Computed values

gas-phase electron-impact dissociative ionization CCl3O + e⁻ → O⁺ + CCl3 + 2e⁻, parent molecule: trichloromethoxy radical
functional: ωB97M-V//ωB97X-D3(BJ)
remark: not checked against measurements; unsure, as CCSD(T) disagrees
minimum energy thermochemically required for the reaction at 0 K: 17.48 eV

the gas-phase ion-pair formation e⁻ + GaH2(OH2) → GaH2⁻ + H2O⁺ + e⁻
functional: r2SCAN-D4//ωB97X-D3(BJ)
remark: not checked against measurements
minimum energy thermochemically required for the reaction at 0 K: 11.69 eV

gas-phase dissociative electron attachment e⁻ + TeHEt → TeH + C2H5⁻
functional: r2SCAN-D4//ωB97X-D3(BJ)
remark: not checked against measurements
minimum energy thermochemically required for the reaction at 0 K: 2.37 eV

polar dissociation of an isolated ZrHF3 molecule to ZrHF2⁺ and F⁻ by electron impact
functional: ωB97M-V//ωB97X-D3(BJ)
remark: not checked against measurements
minimum energy thermochemically required for the reaction at 0 K: 11.18 eV

gas-phase dissociative electron attachment e⁻ + AlMe2(PH3) → AlMe(PH3) + CH3⁻
functional: ωB97M-V//ωB97X-D3(BJ)
remark: not checked against measurements
minimum energy thermochemically required for the reaction at 0 K: 1.95 eV

the gas-phase dissociative electron attachment e⁻ + HONO → N(OH)⁻ + O, parent molecule: nitrous acid
functional: CCSD(T)//ωB97X-D3(BJ)
remark: not checked against measurements
minimum energy thermochemically required for the reaction at 0 K: 5.59 eV

the gas-phase ion-pair formation e⁻ + MoOCl(NMe2) → MoOCl⁻ + NMe2⁺ + e⁻
functional: PBE0-D3(BJ)//ωB97X-D3(BJ)
remark: not checked against measurements; a ground state's spin is unsure; the ion is taken intact, though it has a lower isomer
minimum energy thermochemically required for the reaction at 0 K: 10.67 eV

gas-phase dissociative electron attachment e⁻ + Nb(OMe) → Nb + OCH3⁻
functional: CCSD(T)//ωB97X-D3(BJ)
remark: not checked against measurements
minimum energy thermochemically required for the reaction at 0 K: 2.78 eV

dissociative electron attachment to gas-phase S2F2 yielding SSF⁻ + F, parent molecule: disulfur difluoride
functional: r2SCAN-D4//ωB97X-D3(BJ)
remark: not checked against measurements
minimum energy thermochemically required for the reaction at 0 K: 1.36 eV

the gas-phase dissociative electron attachment e⁻ + HfHCl2 → HfCl2⁻ + H
functional: B2GP-PLYP-D3(BJ)//ωB97X-D3(BJ)
remark: not checked against measurements
minimum energy thermochemically required for the reaction at 0 K: 1.62 eV

the gas-phase dissociative ionization e⁻ + AlBr3(PMe3) → AlBr3⁺ + PMe3 + 2 e⁻
functional: PBE0-D3(BJ)//ωB97X-D3(BJ)
remark: not checked against measurements
minimum energy thermochemically required for the reaction at 0 K: 12.00 eV

the gas-phase dissociative electron attachment e⁻ + Si(CF3)Cl → Si(CF3) + Cl⁻
functional: ωB97M-V//ωB97X-D3(BJ)
remark: not checked against measurements
minimum energy thermochemically required for the reaction at 0 K: 1.00 eV

the gas-phase dissociative electron attachment e⁻ + GeH2Br2 → GeHBr2⁻ + H
functional: CCSD(T)//ωB97X-D3(BJ)
remark: not checked against measurements
minimum energy thermochemically required for the reaction at 0 K: 0.24 eV

gas-phase electron-impact dissociative ionization BBr2I + e⁻ → I⁺ + BBr2 + 2e⁻
functional: PBE0-D3(BJ)//ωB97X-D3(BJ)
remark: not checked against measurements
minimum energy thermochemically required for the reaction at 0 K: 13.74 eV

gas-phase dissociative ionization e⁻ + AsMe2(SMe) → AsMe(SMe) + CH3⁺ + 2 e⁻
functional: PBE0-D3(BJ)//ωB97X-D3(BJ)
remark: not checked against measurements
minimum energy thermochemically required for the reaction at 0 K: 12.50 eV

gas-phase dissociative ionization e⁻ + n-Si4H10 → Si2H5⁺ + Si2H5 + 2 e⁻, parent molecule: tetrasilane
functional: r2SCAN-D4//ωB97X-D3(BJ)
remark: not checked against measurements
minimum energy thermochemically required for the reaction at 0 K: 10.77 eV